Calculated properties

formula	case	theory	remark	¹⁷O quadrupole coupling C_Q (eQV_zz/h) [MHz]
a-InGaZnO4	O atom (bonded to 2 Ga and 1 Zn; 2.82 Å from the defect) (the higher in coupling of 2 such) at an O vacancy holding one H (charge -1; as H on metal; the missing O was bonded to 2 Ga and 1 Zn; nearest metals Ga at 1.6 Å, Zn at 1.6 Å, Ga at 1.9 Å, Zn at 3.6 Å and Ga at 3.8 Å)	HSE06 on r²SCAN geometries	such values missed their lab check; a learned potential made the glass; metals trap two of the electrons, and in HSE06 such forms are almost never as stable as charge +1; includes a lasting rearrangement of the glass	5.11